DFT results

MS-PBEl run on Nb2GaC in R3m, neutral Nb vacancy (site 1 of 2), 28-atom cell finished: density of states within about 0.4 eV of the Fermi level = 0.354 states/eV per atom
HSE06 hybrid DFT run on Ti2WAl in P4/mmm finished: density of states within about 0.4 eV of the Fermi level = 0.429 states/eV per atom
r²SCAN+SOC run on Ta2Co in I4/mcm, Bi substituting for Ta, 1 in 16 finished: density of states within about 0.4 eV of the Fermi level = 0.879 states/eV per atom
r²SCAN+rVV10 run on tetragonal Pt5Au in P4/mmm, Ni_Pt (site 3 of 3), 1 in every 20 substituted finished: density of states within about 0.4 eV of the Fermi level = 1.184 states/eV per atom, spin polarisation near the Fermi level = -10.71 %, net spin moment of the cell = 3.975 μB, largest spin moment on one atom = 1.131 μB
TM run on orthorhombic LaAl4 in Immm, Y_La, 1 in every 5 substituted finished: density of states within about 0.4 eV of the Fermi level = 0.486 states/eV per atom
r2SCAN meta-GGA run on cubic CaLaAuCu in F-43m finished: density of states within about 0.4 eV of the Fermi level = 0.650 states/eV per atom
r²SCAN+D3(BJ) run on monoclinic ordered PtSe1.5Te0.5 in Pm finished: density of states within about 0.4 eV of the Fermi level = 0.282 states/eV per atom
BEEF-vdW run on orthorhombic IrNi2CuAl4 in Pmm2, V_Ir× (next to 8 Al, 3 Cu and 3 Ir), 32-atom supercell finished: density of states within about 0.4 eV of the Fermi level = 0.335 states/eV per atom
HSE06 hybrid DFT run on Ti3MoC3N in R3m, B substituting for C (site 1 of 3), 1 in 12 finished: density of states within about 0.4 eV of the Fermi level = 0.277 states/eV per atom
HISS run on tetragonal Sr2Pt4NiSi3 in P-4m2, V_Si× (5-fold site), 30-atom supercell finished: density of states within about 0.4 eV of the Fermi level = 0.407 states/eV per atom
rev-vdW-DF2 run on trigonal Pd2Ge in P31m, Sn_Pd (11-fold site), 1 in every 18 substituted finished: density of states within about 0.4 eV of the Fermi level = 0.250 states/eV per atom
TM run on tetragonal ZrGaAl2 in P4/mmm, Zr_i×, 32-atom supercell finished: density of states within about 0.4 eV of the Fermi level = 0.446 states/eV per atom
SOGGA run on 1T-niobium(IV) selenide in P-3m1 finished: density of states within about 0.4 eV of the Fermi level = 0.536 states/eV per atom
AM05 run on Fe8Pt in I4/mmm, neutral Pt-on-Fe antisite (next to 12 Fe and 2 Pt), 27-atom cell finished: density of states within about 0.4 eV of the Fermi level = 0.835 states/eV per atom, spin polarisation near the Fermi level = -22.17 %, net spin moment of the cell = 62.56 μB, largest spin moment on one atom = 2.713 μB
LAK run on Nb4B2SnP in P-6m2 finished: density of states within about 0.4 eV of the Fermi level = 0.344 states/eV per atom
DFT (PBEsol) run on fluorite-type cobalt disilicide in Fm-3m, Ni_Si, 1 in every 32 substituted finished: density of states within about 0.4 eV of the Fermi level = 0.411 states/eV per atom
r2SCAN meta-GGA run on L12 NbRu3 in Pm-3m finished: density of states within about 0.4 eV of the Fermi level = 1.033 states/eV per atom
DFT (PBEsol) run on CrPd4Au4 in I4/mmm, neutral Cr-on-Au antisite, 27-atom cell (remark: not the ground state) finished: density of states within about 0.4 eV of the Fermi level = 0.840 states/eV per atom, spin polarisation near the Fermi level = 49.40 %, net spin moment of the cell = 14.11 μB, largest spin moment on one atom = 3.297 μB
AM05 run on La4As2TeS in Imma finished: density of states within about 0.4 eV of the Fermi level = 0.442 states/eV per atom
DFT (PBEsol) run on monoclinic LiRuBi2O6 in P21/c, V_O× (4-fold site), 40-atom supercell (remark: not the ground state; doubtful: the moment doesn't fit the electron count, so bands are partly filled on this k-mesh) finished: density of states within about 0.4 eV of the Fermi level = 0.364 states/eV per atom, spin polarisation near the Fermi level = -19.71 %, net spin moment of the cell = 9.026 μB, largest spin moment on one atom = 1.322 μB
r2SCAN meta-GGA run on monoclinic InB4Sb5 in Cm, Li_i×, 30-atom supercell finished: density of states within about 0.4 eV of the Fermi level = 0.184 states/eV per atom
HSEsol run on orthorhombic Co2NiCuAl4 in Amm2, V_Al× (site 1 of 2), 32-atom supercell finished: density of states within about 0.4 eV of the Fermi level = 0.316 states/eV per atom
rev-vdW-DF2 run on SrCaAuSi3 in Fmmm, neutral Ca vacancy, 24-atom cell finished: density of states within about 0.4 eV of the Fermi level = 0.298 states/eV per atom
AM05 run on cubic ScTaRuIr in F-43m, Mo_Ta, 1 in every 8 substituted finished: density of states within about 0.4 eV of the Fermi level = 0.845 states/eV per atom
r2SCAN meta-GGA run on hexagonal Mg3PdAl3Ge2 in P-62m finished: density of states within about 0.4 eV of the Fermi level = 0.213 states/eV per atom, shear modulus (Hill average) = 45.19 GPa, Young's modulus (Hill average) = 115.0 GPa, elastic constant C11 = 149.5 GPa, elastic constant C12 = 52.81 GPa, elastic constant C13 = 54.62 GPa
optPBE-vdW run on orthorhombic Zr3AlN in Cmcm finished: density of states within about 0.4 eV of the Fermi level = 0.632 states/eV per atom
DFT (PBEsol) run on A15 Mo3Al in Pm-3n, Zn_Mo, 1 in every 24 substituted finished: density of states within about 0.4 eV of the Fermi level = 0.516 states/eV per atom
r2SCAN meta-GGA run on L12 AuCu3, In_Cu, 16.7% In doping finished: density of states within about 0.4 eV of the Fermi level = 0.277 states/eV per atom
r²SCAN+rVV10 run on hexagonal MoIr3 in P63/mmc, Ni_Ir, 1 in every 18 substituted finished: density of states within about 0.4 eV of the Fermi level = 0.642 states/eV per atom
r2SCAN meta-GGA run on cubic Nb6CoRh in Pm-3 finished: density of states within about 0.4 eV of the Fermi level = 0.875 states/eV per atom, shear modulus (Hill average) = 90.62 GPa, Young's modulus (Hill average) = 237.3 GPa, elastic constant C11 = 389.6 GPa, elastic constant C12 = 116.1 GPa, elastic constant C44 = 68.42 GPa
HSE06 hybrid DFT run on monoclinic TaNb4Ga3 in C2/c finished: density of states within about 0.4 eV of the Fermi level = 0.468 states/eV per atom
TM run on tetragonal Sc4Ru3Pd in P4/mmm, Pt_Pd, 1 in every 4 substituted finished: density of states within about 0.4 eV of the Fermi level = 0.581 states/eV per atom